DFT results

[r²SCAN+rVV10] tetragonal NaYPo₂ (I4₁/amd, No. 141): ρ_calc = 6.69 g/cm^3, energy above the lowest-energy combination of other phases = 45 meV atom⁻¹, E_coh = 3.84 eV per atom
[r²SCAN] HgSeSO7 (P21): calculated direct gap Eg^dir = 2.71 eV
[r²SCAN] triclinic Sr₃Sn₄Se₇ (P1, No. 1): total magnetic moment per atom = 0.00 μB per atom
[PBEsol] GaInSb₂ under +0.9% strain: formation energy relative to the binaries = 15.6 meV atom⁻¹
[r²SCAN+rVV10] orthorhombic SrY₂IrPt (Pmmn, No. 59), spin-restricted: V/N = 27.6 Å³/atom
[r²SCAN] CsK4F5 (I4/m): ρ_calc = 3.10 g/cm^3, energy above the lowest-energy combination of other phases = 26 meV atom⁻¹, E_coh = 3.74 eV per atom
[r²SCAN] trigonal Ca₃(CN₂)S₂ (P3̄m1, No. 164): ρ_calc = 2.46 g/cm^3, energy above the lowest-energy combination of other phases = 26 meV atom⁻¹, E_coh = 5.39 eV per atom
[PBE] F-Si-Si(O)-H dimer structure at an applied strain of −1%: strain and crowding energy E_strain+crowding = 1.29 eV per dimer, ionization potential = 5.57 eV